First-principles data

crystal & symmetry & case & method & remark & result \\
\hline
Ru$_{8}$Mn$_{4}$Sb$_{3}$As & Pm$\bar{3}$m & - & PBEsol+DMFT & - & calculated bandgap energy 0.0 eV \\
RhLa$_{8}$Ge$_{5}$ & I$\bar{4}$ & - & r2SCAN & - & lattice constant a 9.265 Å; c-axis lattice parameter 9.492 Å \\
In$_{3}$Ir$_{2}$Ti$_{3}$ & P$\bar{6}$2m & Sc substituting for Ti (Sc$_{Ti}$), substitution level 1/9 & HSE06 & - & electronic density of states near the Fermi level (within about 0.4 eV) 0.267 states/eV per atom \\
InLiSi$_{2}$O$_{6}$ & C2/c & - & HSE06 & - & calculated bandgap energy 5.7 eV \\
OsPbO$_{3}$ & I4$_{1}$/amd & neutral Os self-interstitial (Os$_{i}$), supercell size: 40 atoms & r2SCAN & - & largest atomic shift in the host crystal 1.052 Å \\
TaSnSSe3 & Pm & sheet, 2 layers & rVV10 & - & electronic density of states near the Fermi level (within about 0.2 eV) 0.383 states/eV per atom \\
MoNbN$_{2}$ & Pmma & neutral N-site vacancy (V$_{N}$) (next to 2 Mo and 4 Nb), 32-atom supercell, referenced to the pure elements & PET-OMAD-S (machine-learned potential) & - & defect formation energy 2.8 eV \\
half-Heusler PtTiGe & F$\bar{4}$3m & - & PBEsol+DMFT & - & largest screened d-shell local moment in the paramagnetic phase 0.028 μ_B; largest equal-time local magnetic moment of any d shell 1.574 μ_B \\
Zn$_{5}$Pt$_{5}$La$_{2}$ & Pmmm & neutral La-site vacancy (V$_{La}$) (next to 10 Pt and 8 Zn), 24-atom supercell, referenced to the pure elements & r²SCAN+SOC & - & defect formation energy 4.8 eV \\
PbMg$_{7}$S$_{4}$Se$_{2}$Te$_{2}$ & I4mm & - & r2SCAN & - & density ρ 4.368 g/cm3; ⟨d$_{NN}$⟩ 2.634 Å; lattice constant a 5.624 Å; c-axis lattice parameter 22.08 Å; average distance from Pb to its 6 nearest neighbors 2.839 Å; average distance from Mg to its 6 nearest neighbors 2.793 Å \\
SnSrLi$_{2}$Se$_{4}$ & I$\bar{4}$2m & (100) facet, t$_{film}$ = 3.5 Å & PBEsol & - & E$_{vac}$ − E$_{VBM}$ 6.0 eV \\
Ga$_{2}$TeSe$_{4}$ & I4/m & - & HSE06 & - & modulus of rigidity (Hill average) 18.35 GPa; E$_{VRH}$ 38.89 GPa; single-crystal elastic constant C11 40.68 GPa; single-crystal elastic constant C12 -15.33 GPa; single-crystal elastic constant C13 6.14 GPa; single-crystal elastic constant C33 80.37 GPa \\
W$_{4}$VTiN$_{6}$ & Pm & O substituting for N (O$_{N}$) (site 4 of 6), substitution level 1/12 & PBEsol+DMFT & - & largest screened d-shell local moment in the paramagnetic phase 0.229 μ_B; largest equal-time local magnetic moment of any d shell 1.749 μ_B \\
AlZnCuSc & F$\bar{4}$3m & Y substituting for Sc (Y$_{Sc}$), substitution level 1/8 & PBEsol & - & lattice constant a 6.248 Å; average distance from the dopant site to its 8 nearest neighbors 2.790 Å; relative change in volume per atom 1.566 % \\
InAgYCa & F$\bar{4}$3m & Ge substituting for In (Ge$_{In}$), substitution level 1/8 & r2SCAN & - & substitution energy E$_{sub}$ -0.7 eV \\
SnY$_{2}$S & I4$_{1}$/amd & - & HSE06 & - & calculated bandgap energy 0.0 eV \\
Al$_{5}$Ti & Cmmm & - & PBEsol & - & electronic density of states near the Fermi level (within about 0.4 eV) 0.590 states/eV per atom \\
Cu2FeAlO4 & P-3m1 & (11-20) surface, 4.2 Å film & PBEsol & doubtful & γ$_{surf}$ 1.3 J/m^2 \\
CoTeS & P3m1 & - & rVV10 & - & atomic volume 20 Å³ per atom \\
In$_{6}$Au$_{7}$Sb$_{2}$ & P$\bar{3}$m1 & (10$\bar{1}$0) facet, t$_{film}$ = 7.9 Å & HSE06 & - & calculated bandgap energy 0.0 eV \\
L12 Pt$_{3}$Ti & Pm$\bar{3}$m & Pb substituting for Pt (Pb$_{Pt}$), substitution level 1/24 & BEEF-vdW & - & electronic density of states near the Fermi level (within about 0.4 eV) 0.992 states/eV per atom \\
Mg$_{4}$CaSrO$_{6}$ & C2/m & - & r2SCAN & - & atomic volume 12 Å³ per atom \\
NiZnYGe$_{2}$ & I$\bar{4}$m2 & (100) facet, t$_{film}$ = 8.0 Å & HISS & - & calculated bandgap energy 0.0 eV \\
Al$_{5}$Ga$_{3}$P$_{5}$As$_{3}$ & Cm & Si substituting for Al (Si$_{Al}$) (site 2 of 5), Si doping level: 10% & DD-RSH-CAM & - & calculated maximum bandgap in the neighbourhood of the Fermi energy 1.616 eV; calculated energy gap between occupied and unoccupied states 0.000 eV \\
Ti2Bi & I4/mmm & Pb substituting for Bi, 1 in 10 & LDA & - & electronic density of states near the Fermi level (within about 0.4 eV) 1.327 states/eV per atom \\
In$_{2}$Ag$_{2}$TeS$_{3}$ & C2 & - & PBEsol & - & heat of formation -0.4 eV/atom \\
MgSc2Ir & - & (110) film, about 9 Å thick (on the ordered crystal's own axes), with Ru for the outermost Ir & r2SCAN & doubtful & electronic density of states near the Fermi level (within about 0.2 eV) 0.815 states/eV per atom \\
TiSe & P$\bar{6}$m2 & (11$\bar{2}$0) facet, t$_{film}$ = 8.4 Å & SevenNet-l3i5 (machine-learned potential) & - & γ$_{surf}$ 0.9 J/m^2 \\
ZrS3 & P21/m & V substituting for Zr, 1 in 8 & HSE06+D3(BJ) & - & total spin moment per cell 1 μ_B; maximum local spin moment 1.271 μ_B \\
CrNb$_{2}$Ti$_{8}$Sb$_{5}$ & C2 & - & HSE06 & - & electronic density of states near the Fermi level (within about 0.4 eV) 0.557 states/eV per atom \\
Hg$_{2}$MgSTe$_{2}$ & P1 & - & revTPSS & - & calculated bandgap energy 0.3 eV \\
KMnO4 (potassium manganate(VII)) & Pnma & (001) surface, 11.1 Å film & vdW-DF3-opt1 & - & E$_{vac}$ − E$_{CBM}$ 5.6 eV \\